Computed values

Crystal	Space group	Case	Functional	⟨σ_∥⟩ (tension positive) [GPa]
monoclinic Ga1 In1 N4 Sc2	P2_1/m	-2.4% biaxial strain parallel to (001), zero out-of-plane strain	DFT-PBEsol	-13.54